Compound & Space group & System & Theory & Remark & M$_{tot}$ per cell [Bohr magnetons] & Largest atomic spin magnetic moment [Bohr magnetons] \\
\hline
LiTiNO & Pmmn & neutral O vacancy, 32-atom cell & r2SCAN & doubtful: the moment doesn't fit the electron count, so bands are partly filled on this k-mesh & 0.762 & 0.059 \\